When MgZnTi2O6 (Cm) is calculated with MACE-MPA-0 (machine-learned potential), the enthalpy of formation is -2.76 eV/atom.
When KNaNb2O6 (R3m) is calculated with PBEsol (remark: doubtful: it includes the strain energy of another functional's geometry), the enthalpy of formation is -2.58 eV/atom.
When In4GaSb3As2 (No. 44) is calculated with PET-MAD-S 1.6 (machine-learned potential), the enthalpy of formation is -0.28 eV/atom.
When AlB3As4 (No. 25) is calculated with rev-vdW-DF2, the enthalpy of formation is 0.42 eV/atom.
When CsY2CAs (No. 99) is calculated with PET-OMat-S (machine-learned potential), the enthalpy of formation is -0.38 eV/atom.
We ran PBEsol on Li2VTe2 (No. 115) (remark: doubtful: it includes the strain energy of another functional's geometry) and found that its enthalpy of formation is -0.46 eV/atom.
When Sr4MoMn3O12 (No. 123) is calculated with PBE+U, the enthalpy of formation is -2.59 eV/atom.
When Nb2CrN3 (Immm) is calculated with WC (remark: doubtful: it includes the strain energy of another functional's geometry), the enthalpy of formation is -0.96 eV/atom.
We ran PBE on La2Ag4LiMg (No. 123) and found that its enthalpy of formation is -0.24 eV/atom.
When Mg2SnGeO6 (No. 146) is calculated with PBEsol (remark: doubtful: it includes the strain energy of another functional's geometry), the enthalpy of formation is -2.22 eV/atom.
When In2Ga2Se3Te (No. 156) is calculated with r2SCAN+D4 (remark: doubtful: it includes the strain energy of another functional's geometry), the enthalpy of formation is -0.58 eV/atom.
When LaLiO2 (P3m1) is calculated with PBE, the enthalpy of formation is -2.72 eV/atom.
We ran PBE on CaSrZr2O6 (No. 123) (remark: doubtful: it includes the strain energy of another functional's geometry) and found that its enthalpy of formation is -3.37 eV/atom.
We ran r²SCAN on α-Bi2Te3 and found that its enthalpy of formation is 0.04 eV/atom. When Bi2Te3 (R-3m) is measured, the formation enthalpy is -17.9 kcal/mol (298 K, EMF).
When Ti3MoSi8 (No. 10) is calculated with PBE, the enthalpy of formation is -0.40 eV/atom.
When In2GaBi3 (Imm2) is calculated with PBEsol, the enthalpy of formation is 0.06 eV/atom.